## Zr2N2Se in P-3m1
r2SCAN meta-GGA results
valence-band hole effective mass within the ab plane: 0.69 m₀
hole effective mass along [001]: 0.37 m₀

## PbAt2 in R-3m
r2SCAN+rVV10 results
average Bader volume of Pb: 28.0 Å³
average Bader volume of At: 52.8 Å³

## TlCuTe in P-6m2
r2SCAN+rVV10 results
barycentre of the filled part of the Te 5s band referenced to the Fermi energy: -11.66 eV
Te 5p orbital occupancy per atom: 4.5
barycentre of the filled part of the Te 5p band referenced to the Fermi energy: -3.08 eV

## BaLaZnAmO5 in Fmmm
r2SCAN meta-GGA results
energy above hull (E_hull): 22 meV per atom
cohesive energy of the solid: 5.57 eV per atom
mass per unit volume: 8.20 g/cm^3

## argyrodite Cu8SiS6
r2SCAN meta-GGA results
V_zz at the Si nucleus: 1.07 ×10²¹ V/m²
EFG asymmetry (Si): 0.03

## CsNp2Cl6 in C2/m
r2SCAN+rVV10 shifted to the HSE06 gap results
calculated offset of the absorption onset above the band gap: 0.12 eV
optical absorption edge at 10 μm⁻¹ (direct transitions only): 1.89 eV
direct optical absorption coefficient α at λ = 589 nm: 1.8 per μm
ideal solar cell efficiency for a 0.5 μm thick absorber with direct absorption only: 24.5 %

## La5Au2Ge2 in Cmce
r2SCAN meta-GGA results
La-5d N(E_F) per eV per La atom: 0.93
La-4f N(E_F) per eV per La atom: 0.099
Au-5d N(E_F) per eV per Au atom: 0.058
Ge-4s N(E_F) per eV per Ge atom: 0.017
Ge-4p N(E_F) per eV per Ge atom: 0.32

## 2H-TaS2
r2SCAN+rVV10 results
E_coh (SOC): 5.88 eV per atom
experimental value: TaS2 (phase not stated): cohesive energy 5.87 eV per atom

## LaScIn in P4/nmm
r2SCAN meta-GGA results
formation energy per atom: -0.39 eV per atom

## SrNiPtGe2 in I-4m2
r2SCAN meta-GGA results
interband imaginary permittivity ε″ at 0.5 eV: 52
interband imaginary permittivity ε″ at 0.75 eV: 30
interband imaginary permittivity ε″ at 1 eV: 13
interband imaginary permittivity ε″ at 1.25 eV: 9.5
interband imaginary permittivity ε″ at 1.5 eV: 8.7
interband imaginary permittivity ε″ at 2 eV: 8.2

## Cs2CaTa2O7 in I4/mmm
r2SCAN with spin–orbit coupling results
E_g (r2SCAN+SOC): 2.56 eV

## MnCo2Pt8 in C2/m
r2SCAN meta-GGA results
N(E_F) including spin-orbit coupling: 0.77 per eV per atom
E_coh (SOC): 5.09 eV per atom

## Ca3Mg3Zn8 in Immm
r2SCAN meta-GGA results
K_0: 51 GPa

## PbFCl-type CaHCl in P4/nmm
r2SCAN shifted to the HSE06 gap results
optical absorption edge at 1 μm⁻¹ (direct transitions only): 5.01 eV
calculated offset of the absorption onset above the band gap: 0.03 eV
optical absorption edge at 10 μm⁻¹ (direct transitions only): 5.94 eV
direct optical absorption coefficient α at λ = 589 nm: 0.00 per μm
ideal solar cell efficiency for a 0.5 μm thick absorber with direct absorption only: 0.0 %

## Ba2AuSi2 in C2/m
r2SCAN meta-GGA results
remark: metallic, and in good metals electrons carry most of the heat
ratio of bulk to shear moduli (K/G): 1.74
longitudinal sound velocity v_L: 3.52 km/s
transverse sound velocity: 2.01 km/s
average speed of sound: 2.23 km/s
Debye temp.: 216 K
lower limit of lattice thermal conductivity: 0.45 W/mK

## V3Zn in Cmmm
r2SCAN meta-GGA results
CIE 1976 lightness: 79
a*: 0.00
b* (CIELAB color): 3
chroma (C*_ab): 3

## Ni9RhPt2 in P4/mmm
r2SCAN meta-GGA results
formation energy per atom: -0.06 eV per atom

## LaY2Co2 in C2/c
r2SCAN meta-GGA results
distance between nearest cobalt atoms: 2.22 Å
nearest-neighbour bond length d(Y–Co): 2.78 Å
nearest-neighbour bond length d(La–Co): 2.80 Å

## La2RhCu3Ge4 in P-4m2
r2SCAN meta-GGA results
average La Bader charge: 1.55 e
average Rh Bader charge: -0.77 e
average Cu Bader charge: -0.26 e
average Ge Bader charge: -0.39 e

## Al2Si2O7 in C2/m
r2SCAN meta-GGA results
nearest-neighbour bond length d(Si–O): 1.58 Å
nearest-neighbour bond length d(Al–O): 1.87 Å

## ScRuAs in P-62m
r2SCAN meta-GGA results
calculated bandgap energy: 0.00 eV

## SrLaPt in P4/mmm
r2SCAN meta-GGA results
hyperbolic window width: 0.00 eV
⟨ε_2^inter⟩ (800–2500 nm): 24

## NpPt6B2 in P6/mmm
r2SCAN meta-GGA results
calculated E_g (with SOC): 0.00 eV

## TaFe4Ru in F-43m
r2SCAN meta-GGA results
V/N: 13.1 Å³/atom